DFT results

crystal	space group	functional	enthalpy of formation [eV atom⁻¹]
In3MnFe2O9	Cmcm	PBE+U	-1.90